PtCo₂Pd (P4mm, no. 99) | PET-OMat-S (machine-learned potential) | lowest optical phonon at the zone centre (negative if imaginary) 97.81 cm⁻¹
CaAl₂Te₄ (P4/nbm, no. 125), -1% biaxial strain in the (001) plane | PBEsol (remark: without LO-TO splitting) | top optical phonon 364 cm-1
SrTiPt2Al (I-4m2) | r²SCAN-L | density of states within about 0.2 eV of the Fermi level 1.047 states/eV per atom
Rb₂LiBi (Cmcm, no. 63) | HSE06 | longest distance from Bi to its first shell of neighbours 2.752 Å
Ta₂Si (I4/mcm, no. 140), +2.4% biaxial strain in the (110) plane | optB86b-vdW | density of states within about 0.2 eV of the Fermi level 0.572 states/eV per atom
OF₂ (I4₁/amd, no. 141), at 1 GPa | HSE06+D3 | lowest optical phonon at the zone centre (negative if imaginary) -31.03 cm⁻¹
Ga₂S₂Te (I4₁md, no. 109), +1.5% biaxial strain in the (110) plane | PBEsol | volume 25.7 Å³/atom
montroydite (HgO), +2% biaxial strain in the (001) plane | HISS | calculated smallest direct gap 3.701 eV
ScPd₄InGa₂ (P4/mmm, no. 123) | r2SCAN | density 9.411 g/cm³ | mean distance to the nearest neighbour 2.748 Å | lattice constant a 4.496 Å | lattice constant c 6.328 Å | mean distance from the In site to its 8 nearest neighbours 2.751 Å
Ag2CO3 (P21/m) | PBEsol | lowest optical phonon at the zone centre (negative if imaginary) 17.31 cm⁻¹
CsInI2 (C2/c) | r2SCAN | energy of formation -1.25 eV/atom
CuYTe₂ (R3m, no. 160) | LDA | calculated smallest direct gap 0.449 eV
WHfSe₃Te (P3m1, no. 156) | OFR2 | calculated band gap 0.00 eV
RhIrCu₄ (P4/mmm, no. 123) | PBEsol | volume 12.3 Å³/atom
T′-La₂CuO₄, -2.25% biaxial strain in the (100) plane | LDA | density of states within about 0.2 eV of the Fermi level 0.242 states/eV per atom | energy relative to the unstrained cell 10.28 meV/atom | mean in-plane stress, positive in tension -5.431 GPa
Ba₂CaZn₃O₃S₃ (R3, no. 146) | MACE-MPA-0 (machine-learned potential) | shear modulus (Hill average) 22.78 GPa | Young's modulus (Hill average) 60.17 GPa | highest zone-centre vibration of the computed cell 498.4 cm⁻¹ | energy of mixing from BaZnOS and CaZnOS in the P3m1 structure 2.323 meV/atom | Poisson's ratio (Hill average) 0.321 | longitudinal speed of sound in a polycrystal 4.423 km/s